When the (0001) facet of YF3 (yttrium trifluoride) (No. 165) (3.5 Å film) is calculated with DFT-HSE06, the theoretical smallest direct gap is 8.469 eV.

We ran vdW-DF-cx on Sr2LuNbO6 (P21/c) and found that its theoretical smallest direct gap is 3.213 eV.